| Compound | Symmetry | System | Theory | Remark | ¹⁸³W isotropic hyperfine coupling constant [MHz] |
|---|---|---|---|---|---|
| ordered Hf<sub>0.5</sub>Zr<sub>0.5</sub>O<sub>2</sub> | Pc | aluminum–tungsten defect pair (AlZr–WHf), polar orthorhombic phase, Hf and Zr in alternate (001) planes, charge +2, spin 1/2, about C1 symmetry, nucleus: W with 7 O at 1.83 to 2.20 Å, part of the defect, 3.27 Å from the atom with the most spin | PBEsol on HSE06 geometries | transition-metal guests' couplings missed their lab check; the PAW potential made test molecules' isotropic parts too large; the isotropic part lacks core polarization | -2.10 |
| m-HfO<sub>2</sub> | - | tungsten–hydrogen defect pair (W<sub>Hf</sub>–H<sub>i</sub>), charge +1, spin 1, about C1 symmetry, nucleus: W with 7 O at 2.01 to 2.19 Å, part of the defect and with the most spin | PBEsol on HSE06 geometries | transition-metal guests' couplings missed their lab check; much of the isotropic part may be the PAW potential's error; the PAW potential made test molecules' isotropic parts too large; the orbital term is left out, and may be large; the isotropic part lacks core polarization | -110 |